crystal; symmetry; system; theory; bulk elastic modulus [GPa]
NaOH; Cmcm; -; r²SCAN; 44
Ba₃UN₄; Fmm2; -; r2SCAN+rVV10; 70
GaAsO₃; P1̄; -; r2SCAN+rVV10; 22
K₂PdF₆; P3̄m1; -; r2SCAN+rVV10; 38
Zr₄Al₃; P6/mmm; -; r²SCAN; 112
Cs3RbO2; P-3m1; -; r2SCAN+rVV10; 12
EuTa₄C₄N; R3m; -; r²SCAN; 267
CsAgHg₂I₆; P1; -; r2SCAN+rVV10; 14
UIr₂Si₂; I4/mmm; -; r²SCAN; 187
KBS₂; C2/c; -; r²SCAN; 24
LaCuP; P6₃/mmc; -; r²SCAN; 102
Y₂Au₄InSn; R3̄m; -; r²SCAN; 98
Tl2HgTe4; I-4; -; r2SCAN+rVV10; 27
V₃FeB₂; Pmm2; -; r²SCAN; 200
BaAlBO₄; P31c; -; r²SCAN; 120
CoP₂; Pnnm; no spin; GGA-PBE; 163
TlAgHgTe₂; Pnma; no spin; r2SCAN+rVV10; 32
ZrTa₂Ni₉; I4/mmm; -; r²SCAN; 220
Li₅ReO₆; C2/m; -; r²SCAN; 94
Hf₂NiCu; Pm; no spin; GGA-PBE; 138
Cu₂GaAlS₄; I4̄; -; r²SCAN; 87
YNi₂Be₃; P6/mmm; -; r²SCAN; 128
NbSiAs; P4/nmm; -; GGA-PBE; 152
AcRu₂As₂; I4/mmm; -; r2SCAN+rVV10; 118
ThP2; I4mm; -; r²SCAN; 80
LiEu₂GaSn₂; P3m1; -; r2SCAN+rVV10; 42
Ti₂V₃N₂H₄; I4/mmm; -; GGA-PBE; 209
GdPtZn; Pnma; -; GGA-PBE; 97
Li4La3Sn4; Immm; -; r²SCAN; 49
TiCoZnAl₄; P4/mmm; -; r²SCAN; 124
rhombohedral BiAlO3; R3c; -; r²SCAN; 133
BeB₂O₄; Cc; -; r²SCAN; 250